* Mo₃VS₂Se₆ (Pm), +1.2% biaxial strain in the (001) plane: r2SCAN+D3(BJ) longest V–neighbour distance in the first coordination sphere 2.492 Å, perpendicular strain ε⊥ along the (001) normal -0.605 %
* HfTi₂VO₈ (C222), +1.6% biaxial strain in the (100) plane: r²SCAN longest V–neighbour distance in the first coordination sphere 1.982 Å, perpendicular strain ε⊥ along the (100) normal -1.828 %
* VTe (Cmcm), +2% biaxial strain in the (001) plane: GGA-PBEsol longest V–neighbour distance in the first coordination sphere 2.793 Å, perpendicular strain ε⊥ along the (001) normal -3.191 %
* V₁₅Fe (Cmmm): r²SCAN longest V–neighbour distance in the first coordination sphere 3.010 Å
* VFeIrNi (Pmmm), +1% biaxial strain in the (001) plane: GGA-PBEsol (remark: doubtful) longest V–neighbour distance in the first coordination sphere 2.585 Å, perpendicular strain ε⊥ along the (001) normal -0.932 %
* HfZrV₆Ge₄ (Amm2), +1.2% biaxial strain in the (001) plane: r²SCAN longest V–neighbour distance in the first coordination sphere 3.359 Å, perpendicular strain ε⊥ along the (001) normal -0.768 %
* Ti2VSi3 (Amm2), +1% biaxial strain in the (010) plane: r²SCAN longest V–neighbour distance in the first coordination sphere 2.847 Å, perpendicular strain ε⊥ along the (010) normal -0.866 %
* V₂Au (C2/m), +0.5% biaxial strain in the (100) plane: r²SCAN longest V–neighbour distance in the first coordination sphere 3.187 Å, perpendicular strain ε⊥ along the (100) normal -0.548 %
* V₃CP (Cmcm), -1% biaxial strain in the (001) plane: r²SCAN longest V–neighbour distance in the first coordination sphere 2.056 Å, perpendicular strain ε⊥ along the (001) normal 0.778 %
* Ta7V (Pmmm): r²SCAN longest V–neighbour distance in the first coordination sphere 2.841 Å
* orthorhombic CV₂: r²SCAN longest V–neighbour distance in the first coordination sphere 2.038 Å
* TiVGe₂ (Pmm2), -3% biaxial strain in the (100) plane: r²SCAN longest V–neighbour distance in the first coordination sphere 3.100 Å, perpendicular strain ε⊥ along the (100) normal 6.097 %
* triclinic magnesium pyrovanadate, -1% uniaxial strain along [010]: HSE longest V–neighbour distance in the first coordination sphere 1.803 Å, average transverse strain 0.158 %
* Ti₂V₄Pd₃ (Fmm2): r²SCAN longest V–neighbour distance in the first coordination sphere 3.126 Å
* TiVO₄ (Pmc2₁), -0.75% biaxial strain in the (001) plane: GGA-PBEsol longest V–neighbour distance in the first coordination sphere 1.924 Å, perpendicular strain ε⊥ along the (001) normal -0.148 %
* MgV₂P₂O₁₀ (C2/m), +1% uniaxial strain along [010]: HSE longest V–neighbour distance in the first coordination sphere 1.595 Å, average transverse strain -0.185 %